## Ca3Ag2Ga (space group P4/mmm)
DFT-r2SCAN results
energy of formation: -0.34 eV/atom

## La6InSi2 (space group Immm)
DFT-r2SCAN results
resistivity times mean free path along worst axis: 65.5 ×10⁻¹⁶ Ω m²
spin polarisation of current: -13 %

## Ba3MoN4 (space group Pbca)
r2SCAN with spin–orbit coupling results
valence spin splitting: 0.00 meV
valence spin splitting coefficient α: 0.00 eV Å
conduction spin splitting: 0.00 meV
conduction spin splitting coefficient α: 0.00 eV Å

## InAlS3 (space group Cmc2_1)
DFT-r2SCAN results
r2SCAN gap without the coupling: 2.51 eV